Calculated properties

crystal & case & theory & remark & result \\
\hline
surface reaction CH₃NCH(ads) + O(ads) → CH₃NC(ads) + OH(ads) on Mo(321) & - & harmonic transition-state theory on rev-vdW-DF2 & this method missed its lab check on barriers & log10 of the forward rate constant in s⁻¹ at 200 °C, per site at unit coverages -0.1; log10 of the forward rate constant in s⁻¹ at 300 °C, per site at unit coverages 2.2; log10 of the forward rate constant in s⁻¹ at 400 °C, per site at unit coverages 3.8; lg(k_rev/s⁻¹) at 300 °C, site-normalised, unit coverages 4.5 \\
reaction Al(Me-amd)(CH3)2* → Al(Me-amd)(CH3)* + CH3* on Ru(0001) & Me-amd: N,N'-dimethylacetamidinate & harmonic transition-state theory on rev-vdW-DF2 & this method missed its lab check on barriers; a bond is so stretched that an adsorbate may be little more than its pieces & base-10 logarithm of the forward reaction rate constant in s⁻¹ at 200 °C 12.0; base-10 logarithm of the forward reaction rate constant in s⁻¹ at 300 °C 12.1; base-10 logarithm of the forward reaction rate constant in s⁻¹ at 400 °C 12.2 \\